Simulation summary

PET-OMat-S (machine-learned potential) run on Ga4In3Sb7 (space group R3m) finished: shear modulus (VRH average) = 21.36 GPa, modulus of elasticity (Hill average) = 54.23 GPa, stiffness matrix element C11 = 71.12 GPa, stiffness matrix element C12 = 25.76 GPa, stiffness matrix element C13 = 20.14 GPa, stiffness matrix element C33 = 78.60 GPa
PBE run on tetragonal hafnium chromium nitride HfCrN2 (space group P4/mmm) finished: D(E) averaged from about 0.2 eV below to about 0.2 eV above EF = 0.330 states/eV per atom, average electron speed at the Fermi level = 6.089 10⁵ m/s, spin polarization P close to the Fermi level = 15.02 %, max. atomic spin moment ms = 2.406 Bohr magnetons